InTeH (space group P1), Zr replacing In (site 2 of 2), 1 in 8 by r²SCAN+D3(BJ) => mean distance between the dopant and its 4 nearest neighbours 2.548 angstrom, relative change in volume per atom -2.639 %
Li2O (space group Fm-3m), Sn substituting for Li, 6.25% Sn by r2SCAN => mean distance between the dopant and its 4 nearest neighbours 2.360 angstrom, relative change in volume per atom 18.11 %
LuSb2O4Cl (space group P4/mmm), P substituting for O, 1 in 16 by r2SCAN (remark: doubtful: the cells may differ in a second way, such as a distortion that only some of them made, so their differences needn't come from the stated change) => mean distance between the dopant and its 4 nearest neighbours 2.695 angstrom, relative change in volume per atom 13.61 %
In7Te10 (space group R32), Mo replacing In (site 1 of 3), 1 in 14 by r2SCAN (remark: doubtful: a missing or small moment may come from starting with too little spin, or none) => mean distance between the dopant and its 4 nearest neighbours 2.645 angstrom
In3Ga4P7 (space group R3m), Ge substituting for Ga (site 4 of 4), 1 in 12 by r2SCAN (remark: doubtful: the k-mesh, or the interpolation on it, may be too coarse) => mean distance between the dopant and its 4 nearest neighbours 2.430 angstrom
6H-SiC (space group P6_3mc), Sn replacing C (site 3 of 3), 1 in 24 by r2SCAN (remark: doubtful: the cell, or its vacuum, may be too small for this result) => mean distance between the dopant and its 4 nearest neighbours 2.376 angstrom
InGa5P6 (space group R3), Si substituting for In, 1 in 4 by r2SCAN => mean distance between the dopant and its 4 nearest neighbours 2.295 angstrom, relative change in volume per atom -1.275 %
In2BP3 (space group I-4m2), Fe replacing In, 1 in 10 by r2SCAN => mean distance between the dopant and its 4 nearest neighbours 2.239 angstrom, relative change in volume per atom -6.584 %
Sn5TeSe5 (space group P-1), As substituting for Se (site 1 of 3), 1 in 15 by r2SCAN => mean distance between the dopant and its 4 nearest neighbours 2.856 angstrom
chalcopyrite MgSiAs2, Te replacing Mg, 1 in 10 by HSE06 (remark: doubtful: a label or description may not fit the structure that was computed) => mean distance between the dopant and its 4 nearest neighbours 2.872 angstrom
β-Ge3N4 (space group P63/m), Au substituting for Ge, 1 in 18 by HSE06 (remark: doubtful: two programs disagree under PBEsol) => mean distance between the dopant and its 4 nearest neighbours 2.065 angstrom
LaCoAs2 (space group C2/m), Fe replacing Co, 1 in 8 by r2SCAN => mean distance between the dopant and its 4 nearest neighbours 2.450 angstrom
Si5Ge4Sn (space group C2), Sb replacing Sn, 25% Sb by r2SCAN => mean distance between the dopant and its 4 nearest neighbours 2.634 angstrom, relative change in volume per atom -0.142 %
Au3VSe4 (space group P-43m), Cl replacing Se, 1 in 16 by r2SCAN => mean distance between the dopant and its 4 nearest neighbours 2.996 angstrom, relative change in volume per atom 3.431 %
HgZn3Se2Te2 (space group R3m), Fe replacing Zn (site 2 of 3), 1 in 12 by r2SCAN (remark: doubtful: the run may have ended in a false, metastable or unconverged electronic or spin state) => mean distance between the dopant and its 4 nearest neighbours 2.558 angstrom
chalcopyrite CuAlTe2, Mo replacing Cu, 1 in 8 by r2SCAN (remark: doubtful: a missing or small moment may come from starting with too little spin, or none) => mean distance between the dopant and its 4 nearest neighbours 2.647 angstrom, relative change in volume per atom 1.217 %
Y2Co2Zn (space group P4/mbm), Cd replacing Zn, 1 in 6 by r2SCAN => mean distance between the dopant and its 4 nearest neighbours 2.948 angstrom
Ag2ZnSiS4 (space group Pc), Cl substituting for S (site 2 of 4), 1 in 16 by r2SCAN (remark: doubtful: the result may have an error that comes from the set-up or the analysis) => mean distance between the dopant and its 4 nearest neighbours 2.900 angstrom
In3Ga3PAs5 (space group Cm), Ge replacing Ga (site 2 of 3), 11.1% Ge by r2SCAN (remark: doubtful: the k-mesh, or the interpolation on it, may be too coarse) => mean distance between the dopant and its 4 nearest neighbours 2.503 angstrom, relative change in volume per atom 0.934 %
NiAl2O4 (space group I4_1/amd), P replacing O, 1 in 16 by PBEsol (remark: doubtful: the result may have an error that comes from the set-up or the analysis) => mean distance between the dopant and its 4 nearest neighbours 2.246 angstrom
BaZn3P3 (space group Pm-3n), Mg replacing Zn, 1 in 12 by r2SCAN => mean distance between the dopant and its 4 nearest neighbours 2.497 angstrom, relative change in volume per atom 1.594 %
Ag3PSe4 (space group Pmn2_1), Au replacing P, 1 in 4 by r2SCAN => mean distance between the dopant and its 4 nearest neighbours 2.516 angstrom, relative change in volume per atom -0.371 %
Sr3V2O8 (space group R-3m), Al replacing vanadium, 12.5% Al by r2SCAN (remark: doubtful: the cell's symmetry or starting geometry may have kept it from a lower structure) => mean distance between the dopant and its 4 nearest neighbours 1.736 angstrom
RbHgSbSe3 (space group P21/c), Al substituting for Hg, 1 in 4 by r2SCAN => mean distance between the dopant and its 4 nearest neighbours 2.415 angstrom, relative change in volume per atom -0.266 %